* A15 AlMo3 [No. 223], averaged over orientations, single crystal with fully diffuse surfaces: r2SCAN + a Boltzmann size-effect model (remark: not checked against measurements; its bulk resistivity comes from a calculation that missed its lab check) thin-film resistivity at 295 K (5 nm thick) 35.2 μΩ cm, thin-film resistivity at 295 K (10 nm thick) 28.1 μΩ cm, thin-film resistivity at 295 K (20 nm thick) 24.4 μΩ cm, thin-film resistivity at 295 K (50 nm thick) 22.4 μΩ cm
* SnTi2C MAX phase, averaged over orientations, single crystal with fully diffuse surfaces: PBEsol + a Boltzmann size-effect model (remark: not checked against measurements; its bulk resistivity comes from a calculation that missed its lab check) thin-film resistivity at 295 K (5 nm thick) 30.9 μΩ cm, thin-film resistivity at 295 K (10 nm thick) 23.1 μΩ cm, thin-film resistivity at 295 K (20 nm thick) 19.0 μΩ cm, thin-film resistivity at 295 K (50 nm thick) 16.5 μΩ cm